First-principles data

YLa₂O₂ (I4/mmm, #139), +2.4% strain applied along the [100] axis by r2SCAN => DOS near E_F (about ±0.2 eV) 1.051 states/eV per atom, energy difference ΔE with respect to the unstrained lattice 3.867 meV/atom, applied uniaxial stress (σ > 0 for tension) 1.747 GPa
CuMn₄Hf₅ (P4/mmm, #123), +2.4% strain applied along the [110] axis by r2SCAN => DOS near E_F (about ±0.2 eV) 0.856 states/eV per atom, spin polarisation near the Fermi level -45.27 %, max. atomic spin moment m_s 1.454 Bohr magnetons
Mo₂W₅Nb (P4₂/mmc, #131) by r2SCAN => ρ 15.56 g/cm^3, avg. NN distance r_NN 2.744 Å, unit cell dimension a 6.360 Å, c lattice constant 6.352 Å
Ga₂In₃AsSb₄ (R3m, #160) by PET-OMAD-S (machine-learned potential) => ΔH_f -0.1 eV atom⁻¹
K₆OSe₂ (P3̄m1, #164), +4.5% [11̄00]/[0001] shear strain by r2SCAN => median optical excitation energy 6.095 eV, energy difference ΔE with respect to the unstrained lattice 2.416 meV/atom, shear stress 0.584 GPa
Sn6Se5Te (P-3m1) by vdW-DF-cx => theoretical energy gap 0.0 eV
Ir₄LaCaAs₄ (P4/mmm, #123), biaxially strained by +1.5% in the (001) plane by EV93 => DOS near E_F (about ±0.2 eV) 0.516 states/eV per atom
Nb₃Ta₄ (I4/mmm, #139) by r2SCAN => average volume per atom 18 Å³ per atom